1. CaMgRb2F6 (space group Fm-3m): WC (remark: doubtful: it includes the strain energy of another functional's geometry) excess enthalpy over a mechanical mixture of Pm-3m MgRbF3 and Pm-3m CaRbF3 -9.450 meV atom⁻¹